First-principles data

formula; symmetry; theory; magnetic moment [μB/atom]
Ni1 Sc1 Si3; Cmmm, No. 65; r2SCAN; 0.0
Ge2 Hf2 Nb1 Ti1; P42/mmc, No. 131; r2SCAN; 0.0
SrPo; Fm-3m; PBE; 0.0
Al6 Li5 Ni5 Ti4; I-4m2, No. 119; PBE; 0.0
Ti4GaC3 MAX phase; -; r2SCAN; 0.0
SbOCl4; P1; r2SCAN+D3; 0.0
Ge2 In1 Li1 P4; I-4, No. 82; r2SCAN+rVV10; 0.0
La2PdIn8; P4/mmm; r2SCAN; 0.0
Ni1 Se1 Ta3; Pmc21, No. 26; r2SCAN+rVV10; 0.0
F6 K1 V1 Zr1; F-43m, No. 216; r2SCAN+U; 0.0
K2BN2; I4/mmm; r2SCAN; 0.0
F8 Ti1 V1; P4/mmm, No. 123; r2SCAN+U; 0.0
Na2CdSe2; Ibam; PBEsol; 0.0
BaRu2O6; P-31m; r2SCAN+rVV10; 0.0
Na2PtBi; P63/mmc; r2SCAN; 0.0
Li2CrO4; Cmcm; r2SCAN; 0.0